Formula, Symmetry, Theory, Range-separation parameter of the model dielectric function [Å⁻¹]
MgCd3Te4, P-43m, a fit to the RPA's screening (on r²SCAN's bands), 1.12
In2Ga4O9, P-3c1, a fit to the RPA's screening (on r²SCAN's bands), 1.45
Ba2MgO3, C2/c, a fit to the RPA's screening (on r²SCAN's bands), 1.34
LaAgOS, P4/nmm, a fit to the RPA's screening (on r²SCAN's bands), 1.36
orthorhombic InS, Pnnm, a fit to the RPA's screening (on r²SCAN's bands), 1.24
Ag2CdGeTeS3, Cm, a fit to the RPA's screening (on r²SCAN's bands), 1.23
Sb2AsSe2, C2/m, a fit to the RPA's screening (on r²SCAN's bands), 1.21
Ca2Hf7O16, R-3, a fit to the RPA's screening (on r²SCAN's bands), 1.46
AgCdGaTe3, Cm, a fit to the RPA's screening (on r²SCAN's bands), 1.14
Ag2MgSiSe4, I-42m, a fit to the RPA's screening (on r²SCAN's bands), 1.20
Sr2Ga2O5, Pbca, a fit to the RPA's screening (on r²SCAN's bands), 1.37
Bi4Te5S, R-3m, a fit to the RPA's screening (on r²SCAN's bands), 1.16
4H-SiC, P63mc, a fit to the RPA's screening (on r²SCAN's bands), 1.43
Ra5Ga6O14, Cmc21, a fit to the RPA's screening (on r²SCAN's bands), 1.33
Mg3Si4O10(O2), Cc, a fit to the RPA's screening (on r²SCAN's bands), 1.39
Sc2Se2S, C2/m, a fit to the RPA's screening (on r²SCAN's bands), 1.26
Sc2TiO5, Cmc21, a fit to the RPA's screening (on r²SCAN's bands), 1.39
BaThN2, P63/mmc, a fit to the RPA's screening (on r²SCAN's bands), 1.35
Sc2Ti2O7, Fd-3m, a fit to the RPA's screening (on r²SCAN's bands), 1.44
AgAsS, Pnma, a fit to the RPA's screening (on r²SCAN's bands), 1.21
Cd4ZnS5, R3m, a fit to the RPA's screening (on r²SCAN's bands), 1.23
SrCaGe, Pnma, a fit to the RPA's screening (on r²SCAN's bands), 1.14
ZnGaAsS, Pmn21, a fit to the RPA's screening (on r²SCAN's bands), 1.23
Ga8Te12S3, C2/c, a fit to the RPA's screening (on r²SCAN's bands), 1.16
ilmenite-type ZnTiO3, R-3, a fit to the RPA's screening (on r²SCAN's bands), 1.46
Ba2ZnN2, I4/mmm, a fit to the RPA's screening (on r²SCAN's bands), 1.25
Pr2Zr2O7, Fd-3m, a fit to the RPA's screening (on r²SCAN's bands), 1.39
LiGeSbSe3, P3m1, a fit to the RPA's screening (on r²SCAN's bands), 1.20
InSbS3, Cmc21, a fit to the RPA's screening (on r²SCAN's bands), 1.24
Ca2ScGaO5, Ima2, a fit to the RPA's screening (on r²SCAN's bands), 1.41
Ga2Si2O7, C2/m, a fit to the RPA's screening (on r²SCAN's bands), 1.47
Sr2SmSbO6, P21/c, a fit to the RPA's screening (on r²SCAN's bands), 1.40